DFT results

first transition state in the aqueous cleavage of the Al-N bond of Al(OH)2(H2O)-NHAl(OH)2(H2O) (a cluster model of AlN) by two HF, 3 further explicit waters, etchant at 1 mol/L, its parts already together, a path on which the metal first binds the new group; at this point: Al-F forms by ωB97M-V/SMD//B3LYP-D4 -> Al-N Wiberg bond order (bond to the leaving group) 0.46, partial charge on the central Al from IAO population analysis 1.49 e, charge of the departing N atom in the intrinsic atomic orbital basis -1.04 e, Wiberg index of the developing Al···F bond 0.14